Calculated properties

Crystal	Space group	Theory	Result	measured
Tl2Hg4AlCl9	P1	HSEsol	ε∞ 3.49; lowest zone-center optical phonon frequency 15 cm^-1; maximum phonon frequency ω_max at Γ (with NAC) 516 cm^-1	-
Ta2V4O9	P321	HSE06, on the structure from r2SCAN+U	ε∞ 6.07	-
Ga4V2O11	P213	r²SCAN	ε∞ 3.26; lowest zone-center optical phonon frequency 26 cm^-1; maximum phonon frequency ω_max at Γ (with NAC) 1088 cm^-1	-
ScAl9N10	P3m1	r²SCAN	ε∞ 4.54; lowest zone-center optical phonon frequency 71 cm^-1; maximum phonon frequency ω_max at Γ (with NAC) 911 cm^-1	-
UWO6	R-3	r2SCAN+U	ε∞ 6.41; frequency of the lowest-lying optical mode 97 cm^-1; maximum phonon frequency ω_max at Γ (with NAC) 956 cm^-1; maximum refractive index n over all polarization directions 2.56; largest principal Born effective charge of W 11.51 e	-
ZrMo4O14	P-1	r²SCAN	ε∞ 5.25	-
Na2CuTiO4	C2/c	HSE06, on the structure from r2SCAN+U	ε∞ 3.89	-
HgZn4Si5As10	P1	r2SCANh	ε∞ 10.82; lowest zone-center optical phonon frequency 39 cm^-1; maximum phonon frequency ω_max at Γ (with NAC) 416 cm^-1	-
MoTe2	P63/mmc	HSE06+D3	ε∞ 16.43; lowest zone-center optical phonon frequency 37 cm^-1; maximum phonon frequency ω_max at Γ (with NAC) 314 cm^-1	electronic permittivity = 20.3 (2H, in the basal plane, infrared reflectivity)
RbBaTiTaO6	P3m1	r²SCAN	ε∞ 4.73; lowest zone-center optical phonon frequency -84 cm^-1; maximum phonon frequency ω_max at Γ (with NAC) 860 cm^-1	-
SrBe(CN2)2	I4/mcm	r2SCANh	ε∞ 3.29; lowest zone-center optical phonon frequency 98 cm^-1; maximum phonon frequency ω_max at Γ (with NAC) 2288 cm^-1	-
BiAl2S4	P4/nnc	r²SCAN	ε∞ 5.72; lowest zone-center optical phonon frequency 38 cm^-1; maximum phonon frequency ω_max at Γ (with NAC) 528 cm^-1; lowest polar phonon frequency 72 cm^-1; static birefringence Δn(0) 1.22	-
KNa2Pb3Mg3In3Se12	P2/m	r²SCAN	ε∞ 8.02; frequency of the lowest-lying optical mode 41 cm^-1; maximum phonon frequency ω_max at Γ (with NAC) 260 cm^-1; maximum refractive index n over all polarization directions 2.98; average Born effective charge of In 3.51 e	-
CaMgZn2O4	Pmn21	r²SCAN	ε∞ 3.51; lowest zone-center optical phonon frequency 95 cm^-1; maximum phonon frequency ω_max at Γ (with NAC) 645 cm^-1; average polar-mode frequency ⟨ω⟩ 366 cm^-1	-
CdVO3	P-1	HSE06, on the structure from r2SCAN+U	ε∞ 5.12	-
zavaritskite (BiOF)	P4/nmm	r²SCAN	ε∞ 4.59	-